First-principles data

Task: estimate the SevenNet-0 (machine-learned potential) result for a (0001)-oriented Bi3Se3O surface (space group P63/m) (t_film = 6.0 Å).
Answer: γ_surf 0.04 J/m^2

Task: estimate the r2SCAN+SOC result for the (010) surface of diantimony triselenide (Sb2Se3) (space group P21/m) (t_film = 8.0 Å) (remark: doubtful: it includes the strain energy of another functional's geometry).
Answer: γ_surf 0.12 J/m^2

Task: estimate the MACE-MPA-0 (machine-learned potential) result for a (100)-oriented HfAuN surface (space group I4/mmm) (t_film = 3.9 Å).
Answer: γ_surf 1.22 J/m^2

Q: What does PBEsol+U give for the (010) surface of nickel(II) metavanadate (NiV2O6) (space group Amm2) (t_film = 5.3 Å) (remark: doubtful: it includes the strain energy of another functional's geometry)?
A: The γ_surf is 0.51 J/m^2.